Computed values

Hf(NEtMe)4 adsorbed on bare α-quartz SiO2(0001), closed by siloxane bridges, coverage 0.70 per nm², intact
functional: r2SCAN+rVV10
nearest nonbonded approach of adsorbate H to surface O: 2.60 angstrom
largest adsorption-induced change in Hf-N bond length: -0.019 angstrom
largest adsorption-induced change in C-H bond length: 0.011 angstrom

CHF3 adsorbed on TiN(111) with a full monolayer of O at the next N lattice sites and 1/3 ML H bonded to the O, molecularly adsorbed at 1.08 per nm²
functional: r2SCAN+rVV10
remark: an idealized termination
nearest nonbonded approach of adsorbate H to surface O: 2.12 angstrom
largest adsorption-induced change in C-F bond length: 0.010 angstrom
largest adsorption-induced change in C-H bond length: -0.001 angstrom

EtSH adsorbed on bare α-MoO3(010), molecularly adsorbed at 0.77 per nm²
functional: r2SCAN+rVV10
remark: the gap nearly closes, so it's sensitive to the cell and method
nearest nonbonded approach of adsorbate H to surface O: 2.59 angstrom

Rh(acac)3/hydroxylated α-Al2O3(0001), bridging OH density 15.3 nm⁻², molecularly adsorbed at 0.73 per nm²
functional: r2SCAN+rVV10
nearest nonbonded approach of adsorbate H to surface O: 2.20 angstrom
largest adsorption-induced change in Rh-O bond length: 0.029 angstrom

Ru(acac)3 adsorbed on 4H-SiC(0001), with one OH on each top Si atom, molecularly adsorbed at 0.56 per nm²
functional: r2SCAN+rVV10
remark: an idealized termination
nearest nonbonded approach of adsorbate H to surface O: 2.21 angstrom
largest adsorption-induced change in Ru-O bond length: 0.034 angstrom
largest adsorption-induced change in C-O bond length: 0.017 angstrom
largest C-C bond length change upon adsorption: 0.015 angstrom